Calculated properties

formula  symmetry  case  lab value  theory  remark  result
ZnCs3H5  I4/mcm  Gd substituting for Zn  -  r²SCAN with HSE06 band edges  4f levels left out  (+1/0) CTL above the VBM 2.02 eV; (+1/0) CTL below the CBM 1.69 eV; (0/-1) CTL above the VBM 3.21 eV; (0/-1) CTL below the CBM 0.50 eV
La2MgPt2Zn3  Cm  (100) surface, ending in half a plane of La over MgZn and, on the other side, ending in half a plane of La over La and 2 Zn  -  DFT (r2SCAN)  -  γ_avg 1.07 J/m2; average tensile surface stress (τ_11 + τ_22)/2 1.1 N/m
silicon oxide phosphate  R-3  N substituting for O, 18f (0.02, 0.82, 0.41)  -  r²SCAN with HSE06 band edges  -  number of unpaired electrons in the +1 charge state 0.00; number of unpaired electrons in the 0 charge state 1; number of unpaired electrons in the -1 charge state 0.00
3R-AgNiO2  R-3m  -  -  DFT (r2SCAN)  -  J_s 0.26 T; spin polarization at E_F 100 %
MgZn2As2O8  P21/c  O vacancy, Wyckoff position 4e at (0.28, 0.64, 0.46)  -  DD-RSH-CAM  further charges may be stable  (+2/0) CTL above the VBM 4.06 eV; (+2/0) CTL below the CBM 3.34 eV
GaIr5Mg2B2  P4/mbm  (100) surface, Ir termination above Mg  -  DFT (r2SCAN)  -  surface formation energy 2.32 J/m2
1T-platinum diselenide  -  (0001) surface, Se termination above Pt  -  r²SCAN+rVV10  -  cleavage energy 25.1 meV Å⁻²; isotropic part of the surface stress tensor (positive for tension) 0.8 N/m
Zr2Ru3Sb2  R3m  (10-11) surface, ending in Sb over Ru, Zr, Ru, Sb and Ru, from the bulk band edges  -  hybrid DFT (HSE06)  -  EA 3.13 eV
TmNaS2  R-3m  (0001) surface, half a layer of Na termination above S  -  DFT (r2SCAN)  -  isotropic part of the surface stress tensor (positive for tension) -0.5 N/m
WMoSe4  P-6m2  interstitial H, in the growth that favours it most  -  r²SCAN+rVV10 with HSE06 band edges  further charges may be stable  formation energy at the VBM for charge state +1 0.90 eV; formation energy at the VBM for charge state -1 3.55 eV
3R-MoSeS  R3m  Cr on Mo's site  -  r²SCAN+rVV10 with HSE06 band edges  -  number of unpaired electrons in the 0 charge state 0.00; number of unpaired electrons in the -1 charge state 1; number of unpaired electrons in the -2 charge state 2
GdSeI  Pmmn  -  -  r²SCAN+rVV10  -  atomic volume 35.9 Å^3/atom
SnCoTh  P-62m  (0001) surface, Co2Sn3 termination above Th3Co  -  DFT (r2SCAN)  -  work function φ 4.72 eV
Chevrel-phase Mo6BaS8  -  (11-20) surface, S termination above MoS  -  DFT (r2SCAN)  -  isotropic part of the surface stress tensor (positive for tension) 0.3 N/m
Sc4C3  I-43d  Co substituting for Sc  -  r²SCAN with HSE06 band edges  further charges may be stable  emission linewidth at room temperature for electron capture by the -1 charge state 0.24 eV
2H-tungsten diselenide  -  B substituting for W  -  r²SCAN+rVV10 with HSE06 band edges  further charges may be stable  (0/-1) CTL above the VBM 0.61 eV; (0/-1) CTL below the CBM 0.89 eV
CuSiAsS  R3m  (11-20) surface, CuSiAsS termination above CuSiAsS, from the bulk band edges  -  hybrid DFT (HSE06)  -  EA 4.14 eV
ordered Ba0.75Sr0.25O  Cmmm  Sr vacancy  -  r²SCAN with HSE06 band edges  further charges may be stable  zero-phonon line (ZPL) for electron capture at q = -1 2.47 eV; Franck-Condon shift d_FC for capture of an electron by a center of charge -1 0.79 eV; average phonon energy for electron capture in charge state -1 41 meV; lower limit on the Huang–Rhys factor for electron capture by a center of charge -1 19.0; classical nonradiative multiphonon (NMP) barrier for electron capture in charge state -1 0.90 eV; luminescence band maximum for radiative capture of an electron by the defect with charge -1 1.69 eV
Be2CdSe3  Fdd2  Cd-on-Se antisite, Wyckoff site 16b, x = 0.03, y = 0.42, z = 0.62  -  r²SCAN with HSE06 band edges  -  (-1/-2) CTL above the VBM 3.29 eV; (-1/-2) CTL below the CBM 0.05 eV
SiO2  P6222  (11-20) surface, ending in half a plane of Si over 2 O, from the bulk band edges  SiO2 (amorphous): ionisation energy = 9.4 eV  DFT (r2SCAN)  -  valence band maximum below the vacuum level 8.27 eV
V3Si0.75Sn0.25  Pm-3n  disordered solid solution  -  DFT (r2SCAN)  -  mean V–Si NN distance 2.62 Å; mean V–Sn NN distance 2.75 Å
barium phosphide  Ia-3  (111) surface, 3 Ba termination above 3 Ba and 3 Ba  -  r²SCAN+rVV10  -  surface formation energy 0.47 J/m2
Ag2Te2S  C2/m  (100) surface, Te termination above Ag  -  r²SCAN+rVV10  -  isotropic part of the surface stress tensor (positive for tension) 0.4 N/m
V0.375Ti0.625O2  Pmma  disordered solid solution  -  hybrid DFT (HSE06)  The cell didn't keep the structure that is given, since the atoms of one kind of site moved 0.10 Å together, so its values are those of a distorted form  calculated band gap E_g 2.19 eV